| Crystal | Space group | Method | Result |
|---|---|---|---|
| MgH$_{2}$ | Fd-3m | DFT (r2SCAN) | calculated E$_{g}$ 4.96 eV |
| half-Heusler HoPtSb | - | DFT (r2SCAN) | average volume per atom 23.4 Å3/atom |
| PtScF$_{6}$ | P-1 | DFT (r2SCAN) | density ρ 5.31 g/cm^3; energy above the convex hull of competing phases 63 meV/atom; atomization energy per atom 4.61 eV/atom |
| Ba2FeReO6 | I4/mmm | r²SCAN+U | calculated E$_{g}$ 0.00 eV |